| Crystal | System | Functional | Remark | ¹⁷O quadrupolar coupling constant C_Q [MHz] | EFG tensor asymmetry |
|---|---|---|---|---|---|
| low-density amorphous InGaZnO4 (4.75 g/cm³) | O atom (of a hydroxyl; neighbours Ga at 1.87 Å (which has 4 O), In at 2.21 Å (6 O); H at 0.964 Å; 0.96 Å from the defect) at interstitial H (charge +1; as a hydroxyl; nearest metals Ga at 2.4 Å, In at 2.7 Å, Ga at 3.3 Å, Zn at 3.5 Å and Ga at 3.7 Å) | r²SCAN | such values missed their lab check; a learned potential made the glass; the sign means little, as η is near 1 | 7.46 | 0.92 |